Computed values

r2SCAN meta-GGA run on amorphous InGaZnO₄ with a low mass density of 5.53 g cm⁻³, Ga atom (bonded to 4 O; to 5 O without the defect; 2.54 Å from the defect) at an O vacancy (charge 0; the missing O was bonded to 1 In, 2 Ga and 1 Zn; nearest metals Ga at 1.7 Å, Zn at 1.8 Å, In at 2.4 Å, Ga at 2.5 Å and Ga at 3.4 Å) (remark: not checked against measurements; a learned potential made the glass; with the core hole its sign may differ) finished: initial-state Ga 1s binding-energy shift (relative to its element's mean in the defect-free film) = -0.21 eV, initial-state Ga 1s binding-energy shift (relative to the same atom without the defect) = -0.13 eV